When Sc5Ru6Sb (Immm) is calculated with r2SCAN, the per-atom electron population of the occupied Sb(5p) states is 3.2 and the DOS-weighted average of E − EF over occupied Sb 5p states is -4.54 eV.

When C20H14CuN10O14S4 (P-1) is calculated with r²SCAN+rVV10, the per-atom electron population of the occupied N(2p) states is 2.4, the centre of gravity of the occupied N 2p states with respect to the top of the valence band is -6.36 eV, the per-atom electron population of the occupied H(1s) states is 0.6, the centre of gravity of the occupied H 1s states with respect to the top of the valence band is -5.42 eV, the per-atom electron population of the occupied S(3p) states is 3.8 and the centre of gravity of the occupied S 3p states with respect to the top of the valence band is -3.35 eV.

When Pt15ZnSn4 (P4/mmm) is calculated with r2SCAN, the per-atom electron population of the occupied Pt(5d) states is 9.0, the DOS-weighted average of E − EF over occupied Pt 5d states is -3.36 eV, the per-atom electron population of the occupied Zn(3d) states is 10, the DOS-weighted average of E − EF over occupied Zn 3d states is -6.96 eV, the per-atom electron population of the occupied Sn(5s) states is 1.4 and the DOS-weighted average of E − EF over occupied Sn 5s states is -8.05 eV.

When Ca2PaPuN4 (P2/m) is calculated with r2SCAN, the per-atom electron population of the occupied Pa(6d) states is 2.0, the DOS-weighted average of E − EF over occupied Pa 6d states is -3.91 eV, the per-atom electron population of the occupied Pa(5f) states is 1.5, the DOS-weighted average of E − EF over occupied Pa 5f states is -2.80 eV, the per-atom electron population of the occupied Pu(6d) states is 1.6 and the DOS-weighted average of E − EF over occupied Pu 6d states is -3.52 eV.

We ran r2SCAN on Cs3NdMo3O12 (Pnma) and found that its per-atom electron population of the occupied Cs(5p) states is 6.0, its centre of gravity of the occupied Cs 5p states with respect to the top of the valence band is -5.95 eV, its per-atom electron population of the occupied Nd(5d) states is 1.1, its centre of gravity of the occupied Nd 5d states with respect to the top of the valence band is -2.77 eV, its per-atom electron population of the occupied Mo(4d) states is 3.4 and its centre of gravity of the occupied Mo 4d states with respect to the top of the valence band is -3.38 eV.

We ran r2SCAN on CePd2In4 (Pnma) and found that its per-atom electron population of the occupied Ce(5d) states is 2.3, its DOS-weighted average of E − EF over occupied Ce 5d states is -2.32 eV, its per-atom electron population of the occupied Ce(4f) states is 1.2, its DOS-weighted average of E − EF over occupied Ce 4f states is -0.43 eV, its per-atom electron population of the occupied Pd(4d) states is 9.3 and its DOS-weighted average of E − EF over occupied Pd 4d states is -3.24 eV.

When Ag4Zn3In (Immm) is calculated with r2SCAN, the per-atom electron population of the occupied Ag(4d) states is 9.9, the DOS-weighted average of E − EF over occupied Ag 4d states is -5.30 eV, the per-atom electron population of the occupied Zn(3d) states is 10, the DOS-weighted average of E − EF over occupied Zn 3d states is -7.89 eV, the per-atom electron population of the occupied In(5s) states is 1.4 and the DOS-weighted average of E − EF over occupied In 5s states is -5.99 eV.

When Nb2Co5ZnB2 (P4/mbm) is calculated with r2SCAN, the per-atom electron population of the occupied B(2p) states is 2.8 and the DOS-weighted average of E − EF over occupied B 2p states is -4.43 eV.

When Eu2Be2GeO7 (P-421m) is calculated with r2SCAN, the per-atom electron population of the occupied Ge(4p) states is 1.0, the centre of gravity of the occupied Ge 4p states with respect to the top of the valence band is -4.49 eV, the per-atom electron population of the occupied O(2p) states is 4.9 and the centre of gravity of the occupied O 2p states with respect to the top of the valence band is -2.34 eV.

We ran r2SCAN on ScMn4Si2 (P42/mnm) and found that its per-atom electron population of the occupied Sc(3d) states is 1.9, its DOS-weighted average of E − EF over occupied Sc 3d states is -1.93 eV, its per-atom electron population of the occupied Mn(3d) states is 5.8, its DOS-weighted average of E − EF over occupied Mn 3d states is -2.70 eV, its per-atom electron population of the occupied Si(3p) states is 3.4 and its DOS-weighted average of E − EF over occupied Si 3p states is -3.37 eV.

We ran r2SCAN on Fr2RbAsF6 (Fm-3m) and found that its per-atom electron population of the occupied F(2p) states is 5.7 and its centre of gravity of the occupied F 2p states with respect to the top of the valence band is -3.54 eV.

When Bi2(SeO3)3 (P21/c) is calculated with r2SCAN, the per-atom electron population of the occupied O(2p) states is 4.9 and the centre of gravity of the occupied O 2p states with respect to the top of the valence band is -2.67 eV.

When Cs3Pm3PaS8 (R-3m) is calculated with r²SCAN+rVV10, the per-atom electron population of the occupied Cs(5p) states is 6.0, the centre of gravity of the occupied Cs 5p states with respect to the top of the valence band is -9.76 eV, the per-atom electron population of the occupied Pm(5d) states is 1.7, the per-atom electron population of the occupied Pa(6d) states is 2.4, the per-atom electron population of the occupied Pa(5f) states is 1.8 and the centre of gravity of the occupied Pa 5f states with respect to the top of the valence band is -1.28 eV.

We ran r²SCAN+rVV10 on VSBr (P21/m) and found that its per-atom electron population of the occupied V(3d) states is 3.7, its centre of gravity of the occupied V 3d states with respect to the top of the valence band is -2.21 eV, its per-atom electron population of the occupied S(3p) states is 4.6, its centre of gravity of the occupied S 3p states with respect to the top of the valence band is -3.33 eV, its per-atom electron population of the occupied Br(4p) states is 5.4 and its centre of gravity of the occupied Br 4p states with respect to the top of the valence band is -3.96 eV.

When TaRu5 (Cmmm) is calculated with r2SCAN, the per-atom electron population of the occupied Ta(5d) states is 3.7, the DOS-weighted average of E − EF over occupied Ta 5d states is -3.03 eV, the per-atom electron population of the occupied Ru(4d) states is 7.2 and the DOS-weighted average of E − EF over occupied Ru 4d states is -2.99 eV.

When La2CuAl (Imm2) is calculated with r2SCAN, the per-atom electron population of the occupied Al(3p) states is 2.1 and the DOS-weighted average of E − EF over occupied Al 3p states is -1.89 eV.

We ran r2SCAN on CaNiSi2 (P63/mmc) and found that its per-atom electron population of the occupied Ni(3d) states is 8.9, its DOS-weighted average of E − EF over occupied Ni 3d states is -2.78 eV, its per-atom electron population of the occupied Si(3p) states is 3.2 and its DOS-weighted average of E − EF over occupied Si 3p states is -3.75 eV.

When C14H10O6U (C2/m) is calculated with r²SCAN+rVV10, the per-atom electron population of the occupied U(6d) states is 1.7, the centre of gravity of the occupied U 6d states with respect to the top of the valence band is -4.09 eV, the per-atom electron population of the occupied U(5f) states is 2.7, the centre of gravity of the occupied U 5f states with respect to the top of the valence band is -2.22 eV, the per-atom electron population of the occupied H(1s) states is 0.7 and the centre of gravity of the occupied H 1s states with respect to the top of the valence band is -5.17 eV.

We ran r2SCAN on Ba2Pd6CuSb (C2/m) and found that its per-atom electron population of the occupied Sb(5s) states is 1.6, its DOS-weighted average of E − EF over occupied Sb 5s states is -10.11 eV, its per-atom electron population of the occupied Sb(5p) states is 3.5 and its DOS-weighted average of E − EF over occupied Sb 5p states is -3.61 eV.

When ZrAl (Pbcm) is calculated with r2SCAN, the per-atom electron population of the occupied Zr(4d) states is 3.1, the DOS-weighted average of E − EF over occupied Zr 4d states is -1.55 eV, the per-atom electron population of the occupied Al(3p) states is 2.3 and the DOS-weighted average of E − EF over occupied Al 3p states is -2.33 eV.

We ran r²SCAN+rVV10 on MgCd2ZnSe4 (I-4) and found that its per-atom electron population of the occupied Cd(4d) states is 10, its centre of gravity of the occupied Cd 4d states with respect to the top of the valence band is -7.71 eV, its per-atom electron population of the occupied Zn(3d) states is 10, its centre of gravity of the occupied Zn 3d states with respect to the top of the valence band is -6.08 eV, its per-atom electron population of the occupied Se(4p) states is 5.2 and its centre of gravity of the occupied Se 4p states with respect to the top of the valence band is -1.93 eV.

When ScHfCuZn (P4mm) is calculated with r2SCAN, the per-atom electron population of the occupied Sc(3d) states is 2.0, the DOS-weighted average of E − EF over occupied Sc 3d states is -1.82 eV, the per-atom electron population of the occupied Hf(5d) states is 3.4, the DOS-weighted average of E − EF over occupied Hf 5d states is -2.10 eV, the per-atom electron population of the occupied Cu(3d) states is 9.6 and the DOS-weighted average of E − EF over occupied Cu 3d states is -3.49 eV.

When Cs2USeBr5 (I4mm) is calculated with r²SCAN+U, the per-atom electron population of the occupied Cs(5p) states is 6.0, the centre of gravity of the occupied Cs 5p states with respect to the top of the valence band is -7.40 eV, the per-atom electron population of the occupied U(6d) states is 2.6, the per-atom electron population of the occupied U(5f) states is 2.8, the centre of gravity of the occupied U 5f states with respect to the top of the valence band is -1.02 eV and the per-atom electron population of the occupied Se(4p) states is 4.4.

When RbMgMnBr5 (C2/c) is calculated with r²SCAN+U+rVV10, the per-atom electron population of the occupied Rb(4p) states is 6.0, the centre of gravity of the occupied Rb 4p states with respect to the top of the valence band is -9.07 eV, the per-atom electron population of the occupied Mn(3d) states is 5.2, the centre of gravity of the occupied Mn 3d states with respect to the top of the valence band is -2.80 eV, the per-atom electron population of the occupied Br(4p) states is 5.7 and the centre of gravity of the occupied Br 4p states with respect to the top of the valence band is -1.44 eV.